Computed values

Crystal & Symmetry & Case & Theory & Calculated lowest direct band-gap energy E$_{dir}$ [eV] & expt. \\
\hline
H$_3$MgTl & No. 221 & under biaxial strain of +2% in the (110) plane & HSE06@PBE & 3.646 & - \\
HfZrO4 & P-4m2 & +2% uniaxial strain along [100] & r²SCAN0 & 7.026 & - \\
Al$_2$AsP & No. 160 & external pressure of 1.5 GPa & LDA & 2.095 & - \\
O$_6$Pb$_2$SnZr & No. 99 & external pressure of 7.5 GPa & revPBE & 2.775 & - \\
Li$_2$NbO$_6$Ta & No. 146 & external pressure of 1.5 GPa & HSE06@PBE & 5.545 & - \\
ZrSiO4 & Ima2 & at 3 GPa & PBEsol & 4.653 & - \\
CdI2-type MgBr2 & P-3m1 & - & PBEsol+D3 & 4.417 & band gap = 8.2 eV \\
S$_3$Se$_5$W$_4$ & No. 8 & - & PBE0@PBE & 2.422 & - \\
Ga$_2$SSe & No. 187 & uniaxially strained by -2.4% along [11$\bar{2}$0], zero transverse strain & HSE06@PBE & 2.032 & - \\
Al$_3$InN$_4$ & No. 6 & under biaxial strain of +4.5% in the (001) plane & PBE+D3 & 1.758 & - \\
3R-molybdenum disulphide & - & - & HSE06@PBE & 2.337 & - \\
BaClF & No. 216 & - & PBEsol & 6.014 & - \\